Computed values

Compound & Symmetry & Case & Theory & Average DOS within approximately ±0.4 eV of the Fermi level [states/eV per atom] \\
\hline
GaCr2C MAX phase & - & - & HSEsol & 0.361 \\
In3PtSc4 & P4/mmm, #123 & V_Sc⁰ defect (12-fold site), 32 atoms per supercell & TM & 0.780 \\